Calculated properties

Crystal	Symmetry	Case	Method	Remark	Result
ZnTe (F-43m) with Ga on 1.56% of the Zn sites (2.8×10²⁰ cm⁻³)	-	periodic array of neutral dopants, at the undoped r2SCAN+rVV10 lattice, no spin-orbit coupling	LAK on r2SCAN geometries	not checked against measurements; one dopant per cell can't show mixed charge states	free-carrier-to-dopant ratio n_free/N_dop (carriers in host bands) 0.00
reaction Co(Me-amd)2* → Co(Me-amd)* + Me-amd* on Co(0001)	-	Me-amd: N,N'-dimethylacetamidinate	harmonic transition-state theory on optB88-vdW//rev-vdW-DF2	the same calculation in rev-vdW-DF2 missed its lab check on barriers	log10 of the forward rate constant in s⁻¹ at 200 °C 4.6; log10 of the forward rate constant in s⁻¹ at 300 °C 6.4; log10 of the forward rate constant in s⁻¹ at 400 °C 7.6; log10(k_rev/s⁻¹) at 300 °C, per site at unit coverages 5.0; log10 of the reaction probability per gas-surface collision at 300 °C 0.0
ZrSiO4	I41/amd	vacancy of O next to interstitial H, charge +1, Cs symmetry, local vibrational mode: the 2nd highest of 2, a bend or wag of H across its bond to Si, in a phonon gap	HSE06 at r2SCAN's lattice	its lab check passed, but had no case like this; the H fills the vacancy	ν_harm 774 cm⁻¹
4H-SiC	-	Ge-B pair (Ge(Si)–B(C)), 4H polytype, charge 0, spin 1/2, on the hexagonal site of Si and the quasi-cubic site of C, about C1 symmetry, nucleus: Si with 4 C at 1.88 to 1.89 Å, 4.81 Å from the atom with the most spin	HSE	-	local spin population from Voronoi analysis 0.011 electrons; Ns↑ − Ns↓ in the atom's PAW sphere -0.001 electrons; p-projected spin magnetization within the atom's PAW sphere 0.005 electrons; d-orbital spin population in the atom's PAW sphere 0.006 electrons
clean Ge(100)-p(2×2) with buckled dimers	-	N atom (in C2H6N; bonded to 2 C, and to Ge of the surface) of the adsorbed product of the step Ta(NMe2)5 → Ta(NMe2)4* + NMe2*, coverage = 0.78/nm2	r2SCAN ΔSCF on r2SCAN+rVV10 geometries	not checked against measurements; the product may have lower forms	core-level N 1s binding-energy shift relative to N bonded to 2 C and Ta in gaseous Ta(NMe2)5, a mean over 5 such atoms -0.04 eV; initial-state part of the N 1s shift relative to N bonded to 2 C and Ta in gaseous Ta(NMe2)5, a mean over 5 such atoms 1.54 eV; final-state effect in the N 1s core-level binding energy shift with respect to N coordinated to 2 C and Ta in gas-phase PDMAT, averaged over 5 such atoms -1.58 eV
pristine (2×2) adatom–rest-atom Si(111) slab after HCl adsorption at 3.9 per nm²	-	removal of one surface atom as SiCl4(g), surface area of 1.53 nm² per cell	HSE06//r2SCAN+rVV10	not checked against measurements; a rebuilt layer, which a real surface needn't reach; an upper bound	E_removal (easiest site found, any ligands from the surface) 6.31 eV
amorphous In-Zn oxide (In:Zn = 2:1)	-	O atom (neighbours Zn at 1.92 Å (which has 3 O), In at 2.06 Å (6 O), In at 2.09 Å (4 O); 2.63 Å from the defect) at an O vacancy (charge +2; the missing O was bonded to 3 In; nearest metals In at 2.4 Å, In at 2.5 Å, Zn at 2.8 Å, In at 3.2 Å and In at 3.4 Å)	HSE06 ΔSCF on r2SCAN geometries	not checked against measurements; a learned potential made the glass; without the cell's charged background, about 0.2 eV higher per unit of positive charge	O 1s core-level binding energy shift relative to the O average in the defect-free film 0.46 eV
slab model of the tetragonal Hf0.5Zr0.5O2 (101) surface (P42/nmc, free-standing, 6 cation layers)	-	indexed with a 3.6 × 3.6 × 5.2 Å unit cell, Hf and Zr alternating plane by plane, unpassivated faces, 2 Y at Hf sites plus 1 vacant O site per 45 Å² cell, dopants in the next-to-outermost cation layer	r2SCAN+rVV10	not checked against measurements	mean Δ bond vector, doped vs undoped, in cation layer 1 from the dopant-side face 0.52 angstrom; mean Δ bond vector, doped vs undoped, in cation layer 2 from the dopant-side face 0.32 angstrom; mean Δ bond vector, doped vs undoped, in cation layer 3 from the dopant-side face 0.11 angstrom; mean Δ bond vector, doped vs undoped, in cation layer 4 from the dopant-side face 0.06 angstrom; mean Δ bond vector, doped vs undoped, in cation layer 5 from the dopant-side face 0.03 angstrom; mean Δ bond vector, doped vs undoped, in cation layer 6 from the dopant-side face 0.02 angstrom
hydrogen interstitial (H_i) in a-In-Sn-Zn-O with In:Sn:Zn = 1:1:1	-	averaged across samples	HSE06 (relaxed in HSE06)	a learned potential made the glass; not checked against measurements; the RPA puts such levels lower in energy	depth of the (+1/-1) level below the conduction band edge with each charge state at its most stable site and only the hydride counted at -1 -1.19 eV
AlAs	-	Te-C pair (Te(As)–C(As)), charge 0, atom: C with 4 Al at 1.99 to 2.02 Å, part of the defect	r²SCAN	-	QTAIM atomic charge of C in the ground state -2.79 e
amorphous phase of In-Ga-Zn-O with 1:4:1 cation stoichiometry	-	Zn atom (bonded to 4 O; 2.73 Å from the defect) at interstitial H (charge -1; as a hydroxyl; nearest metals Ga at 2.4 Å, Ga at 2.6 Å, Zn at 2.7 Å, Ga at 2.8 Å and In at 3.0 Å)	r²SCAN	such values missed their lab check; a learned potential made the glass; it may ionize in a larger cell; metals trap two of the electrons, and in HSE06 such forms are almost never as stable as charge +1	C_Q(⁶⁷Zn) 16.6 MHz; quadrupolar asymmetry parameter ηQ 0.34
amorphous phosphosilicate with a 1:8 phosphorus-to-silicon atom ratio (represented by Si32P4O74)	-	reaction Si-O + H2S → Si-SH + H-O of one molecule with one Si-O bond, single 1.63 Å bond picked for low TS energy, attacked Si 4-fold coordinated by O, leaving O 2-fold coordinated by Si, bond angle at that O 127°	r2SCAN on r2SCAN+rVV10 geometries	barely checked against measurements; the glass is a bond-switching model; probably about 0.2 eV too low, to judge by coupled cluster on molecules	TS energy (relative to the isolated molecule and bare glass) 1.34 eV; ΔE‡ relative to the molecule's lowest minimum beside the bond 1.37 eV
Sb on Ta's site in amorphous Ta75Si25	-	mean over sites	r²SCAN	not checked against measurements; a learned potential made the glass; only 2 sites gave a value; sites were chosen for an easy hop of the host's atom	impurity–vacancy binding energy with a neighboring V_Ta (positive values mean attraction) 0.31 eV
zinc-blende InP	F-43m	P on In's site next to P on In's site, charge +1, spin 1/2, about C1 symmetry, nucleus: In with 4 P at 2.54 to 2.61 Å, 6.35 Å from the atom with the most spin	r2SCAN on HSE06 geometries	this charge is never the stable one	local spin population from Voronoi analysis 0.015 electrons
GaN	-	Be-Mn pair (Be(i)–Mn(Ga)), charge +2, spin 2, about Cs symmetry, nucleus: Be with 3 N at 1.64 to 1.68 Å and 6 Ga at 2.24 to 2.61 Å, part of the defect, 3.84 Å from the atom with the most spin	PBEsol on HSE06 geometries	-	isotropic part of the beryllium-9 hyperfine coupling tensor -1.50 MHz; axial component b of the beryllium-9 hyperfine tensor (A∥ = A_iso + 2b) -0.25 MHz; ⁹Be nuclear quadrupolar coupling constant CQ 1.72 MHz; local spin population from Voronoi analysis 0.016 electrons
Ru(0001) (clean)	-	band of the symmetric Ru-O stretch of O bonded to C and three Ru (mixed with the skeletal bend at Ru bonded to O and 9 Ru; motion of the slab's own bonds; one mode per cell) at the reacting site before the step OMe* + H* → MeOH (earlier: MeOH dissociates at a bond to H), in-plane cell area of 1.0 nm²	GGA-PBEsol	not checked against measurements	IIR per cell (E ⊥ surface) 0.2 km/mol
hydrogen atom occupying an interstitial hole at the (11-21) twin grain boundary in WC-type TaN	-	one solute per 0.66 nm² of boundary area	r²SCAN	not checked against measurements; the host has moments that may be an artifact	change in Griffith work of interfacial separation per solute atom (Rice-Wang, negative if embrittling), solute kept at the site where cleavage finds it -1.59 eV; change in work of separation per area, solute retained at the site exposed by cleavage -0.39 J/m²; E_seg^FS of an interstitial solute from bulk TaN, solute kept at its as-cleaved position (negative = bound) -1.75 eV
reaction SiH4* + F* → SiH3* + HF* on Si-terminated TaSi2(10-12) precovered with 15.7 F per nm²	-	in-plane cell area 1.53 nm²	r2SCAN+rVV10//rev-vdW-DF2	the same calculation in rev-vdW-DF2 missed its lab check on clean surfaces' barriers; the surface itself rearranges; the layer rearranges into a lower form than its reference; the layer has a lower arrangement that the search missed; the search may have missed a lower arrangement of the layer; may include a further rebuilding of the surface; a lower path, on which other bonds change too, may exist	reverse barrier height, Eb,rev, from products at infinite separation on the surface 1.44 eV
wurtzite AlN	P63mc	Ru on Al's site, charge +2, spin 1/2, about Cs symmetry, nucleus: Al with 4 N at 1.86 to 1.96 Å, 3.05 Å from the atom with the most spin, mean of 2 alike	DD-PBE0 on HSE06 geometries	the isotropic part lacks core polarization	²⁷Al Fermi contact coupling A_iso 4.36 MHz; ²⁷Al dipolar hyperfine coupling b (A∥ = a_iso + 2b) 1.08 MHz
C-type Sc2O3	-	Mn(i) migration, path: the lowest for long-range travel, charge +3	HSE	a rival form or path lies close; not checked against measurements	pressure derivative of the migration barrier, dE_m/dP 5.7 Å^3
W(CO)6/H2O thermal ALD process for W on W(110)	-	doses: 10 Pa for 2 s then 100 Pa for 10 s, with 5 s purges	a mean-field microkinetic model on r2SCAN+rVV10//rev-vdW-DF2 (worse than guessing on published processes)	this model missed its lab check; the model has no sink for the precursor's carbon, so any that stays limits growth; saturation is unsure, as dense layers rebuild the surface; no growth of W, with solid W17O47 favoured; that may be false, as this functional puts deposition too far uphill	net per-cycle W growth at 200 °C 0.00 atoms/nm²; net per-cycle W growth at 300 °C 0.014 atoms/nm²
MoSi2	I4/mmm	cleavage through a sheet of N on Si sites in the (001) plane, C11b structure, 2.44 N per nm² or 1 per 4 primitive cells of the plane, neutral cell, cut between atomic planes 1.33 Å apart, with Si outermost on both sides, with N on the relaxed surface after cleaving	r²SCAN	-	electron work function (of the face with N) 4.71 eV
SiO2 on biaxially strained Si0.75Ge0.25(001) (in-plane lattice constant of Si)	-	Si dangling bond (backed by two Si and one Ge, a centre of the Pb family) near the interface, 0.9 Å into the Si0.75Ge0.25 from interface 1, total charge -1, reaction: Si-H → bare Si + H in a nearby bond	r²SCAN	one path at one site in one model; the bonds that change differ from those named; the same calculation in HSE06 missed its lab check	energy of the transition state relative to the neutral passivated site alone and an electron at the conduction edge of Si0.75Ge0.25 2.65 eV
amorphous InGaZnO4 (cooled at 3 K/ps)	-	O atom (bonded to 2 Ga and 2 Zn; 2.78 Å from the defect) at interstitial H (charge -1; as a hydroxyl; nearest metals Ga at 2.4 Å, Ga at 2.4 Å, Zn at 2.6 Å, Ga at 3.2 Å and Ga at 3.3 Å)	LAK on r2SCAN geometries	such values missed their lab check; a learned potential made the glass; it may ionize in a larger cell; metals trap two of the electrons, and in HSE06 such forms are almost never as stable as charge +1	NQCC C_Q for ¹⁷O 2.95 MHz
third transition state in the aqueous cleavage of the Zn-O bond of Zn(OH)(H2O)2-OZn(OH)(H2O)2 (a cluster model of an oxide of In, Ga, Zn or Sn, such as IGZO or ITO) by HF2⁻	-	3 further explicit waters, etchant at 1 mol/L, a path on which the metal first binds the new group; at this point: Zn-O forms and Zn-O breaks	B3LYP-D4/C-PCM	-	length of the Zn–O bond to the leaving group 2.541 angstrom; imaginary frequency magnitude 82 cm⁻¹; forming Zn–O bond distance 2.276 angstrom; angle between the incoming and leaving groups at the reaction center 66 degrees
amorphous Ga-Zn oxide (Ga:Zn = 1:5)	-	O atom (bonded to 1 Ga and 2 Zn; 1.74 Å from the defect) at interstitial H (charge -1; as a hydroxyl; nearest metals Zn at 2.3 Å, Zn at 2.3 Å, Zn at 2.4 Å, Zn at 2.6 Å and Zn at 2.9 Å)	LAK on r2SCAN geometries	such values missed their lab check; a learned potential made the glass; it may ionize in a larger cell; metals trap two of the electrons, and in HSE06 such forms are almost never as stable as charge +1; includes a lasting rearrangement of the glass	NQCC C_Q for ¹⁷O 3.94 MHz
amorphous In-Ga-Zn oxide (In:Ga:Zn = 1:2:1)	-	H atom (neighbours Ga at 1.58 Å (which has 4 O), Zn at 1.89 Å (3 O); nearest O at 2.76 and 2.77 Å; H at 2.05 Å) at an O vacancy holding two H (charge 0; as two H on metals; the missing O was bonded to 1 In, 1 Ga and 1 Zn; nearest metals Zn at 1.8 Å, Ga at 2.1 Å, In at 2.6 Å, Ga at 3.1 Å and Ga at 3.2 Å)	r²SCAN	such values missed their lab check, which had only other elements; a learned potential made the glass	²H quadrupolar coupling constant (C_Q) 0.080 MHz; quadrupolar asymmetry parameter ηQ 0.17
antiferrodistortive SrTiO3	-	Pd on the Ti site (Pd(Ti)), spin state with total moment 1 μB for defect charge -1 and 2 μB for defect charge -2	r2SCAN + one-dimensional multiphonon theory with HSE06 coupling	depends on the cell's size; may include a distortion of the host itself; such values missed their lab check badly, and real capture can be far faster	electron-capture cross section of the -1 charge state at room temperature, direct multiphonon process 4.8e-17 cm²
a shorted capacitor of tetragonal (P4mm) PbZr0.5Ti0.5O3 (001) between Ir(001) electrodes	-	16 cation planes thick, ending in (Zr,Ti)O2 below and PbO above, ordered alloy, fcc Ir strained to fit the film, abrupt single-domain model, polarized away from the top interface, at the interface that the polarization points away from	r2SCAN+rVV10	not checked against measurements	areal number density of film O to electrode Ir contacts 6.3 per nm²; minimum d(O–Ir) across the interface (film O, electrode Ir) 1.92 angstrom; ⟨d⟩ of O(film)–Ir(electrode) contacts 1.98 angstrom; areal number density of film Pb to electrode Ir contacts 6.3 per nm²; minimum d(Pb–Ir) across the interface (film Pb, electrode Ir) 2.70 angstrom; ⟨d⟩ of Pb(film)–Ir(electrode) contacts 2.70 angstrom
vacancy-compensated Sc-doped HfO2 (monoclinic, P21/c) with 6.25% Sc on cation sites and 1.56% vacancies on O sites	-	coherent with the (111) plane of the polar phase at -1% biaxial strain, in its own most stable orientation, one SQS supercell (Hf30Sc2O63)	HSE06 on r2SCAN+rVV10 geometries	not checked against measurements; the monoclinic phase is strongly distorted	shift of the highest occupied level from its position in the polar Pca2_1 film, using anion alignment -0.10 eV; ΔEC relative to the polar Pca21 film (aligned at the anions) 0.24 eV
vacant Al site near the interface of SiO2 on both polar faces of Al0.25Ga0.75N	-	in Al0.25Ga0.75N, 1.4 Å from interface 2 (Al0.25Ga0.75N (000-1), N face, against SiO2), 4 N neighbours	r²SCAN	one site in one model; the same calculation in HSE06 missed its lab check	trap energy ET − EV for the -1/-2 transition, with respect to the Al0.25Ga0.75N valence band 1.62 eV; trap energy ET − EV for the -2/-3 transition, with respect to the Al0.25Ga0.75N valence band 2.47 eV
monoclinic ZrO2	P21/c, No. 14	Ir on the Zr site (Ir(Zr)), spin state with total moment 2 μB for defect charge +1 and 1 μB for defect charge 0	HISS	the spin is unsure; the host also self-traps holes; such values missed their lab check	photon energy of vertical emission on hole capture at charge 0, if radiative 1.16 eV; Franck-Condon photoionization energy for hole release from charge +1 3.03 eV